Computed values

orthorhombic Zn6Ir3Ta2Hf (Cmm2, orthorhombic) by mTASK → theoretical band gap 0.0 eV
La2CrAlO6 (P4/mmm) by PBEsol+DMFT (remark: not the ground state) → theoretical band gap 2.2 eV
YMnPdP2 (I-4m2), on the lattice of YMnNiP2 by r²SCAN → theoretical band gap 0.0 eV
orthorhombic Ge7C (Pmm2, orthorhombic), biaxially strained by +3% in the (010) plane, cell otherwise fixed by HSE06 → theoretical band gap 0.0 eV
monoclinic Zr2TiSe3Te2S (Cm, monoclinic) by LDA → theoretical band gap 0.0 eV
triclinic C6H4S4 (P-1, triclinic), at a pressure of 1.5 GPa by DSH → theoretical band gap 3.4 eV
tetragonal ordered Hf0.5Zr0.5IrCoIn (P-4m2, tetragonal), (001) plane strained biaxially by -0.8% by HSE06 → theoretical band gap 0.0 eV
Pb4SSeTe2 (C2) by HLE16 (remark: doubtful: the cells may differ in a second way, such as a distortion that only some of them made, so their differences needn't come from the stated change) → theoretical band gap 1.5 eV
Y2ZrIr3 (P4/mmm), +2% biaxial strain in the (001) plane by r²SCAN → theoretical band gap 0.0 eV
Sn5Ge3O8 (P4mm), +2.4% biaxial strain in the (001) plane by HSE06@PBE → theoretical band gap 1.3 eV
tetragonal PtTa4Ti5 (P4/mmm, tetragonal) by HSE06 → theoretical band gap 0.0 eV
Mg4Au3Ge (R-3m) by HSE06 → theoretical band gap 0.0 eV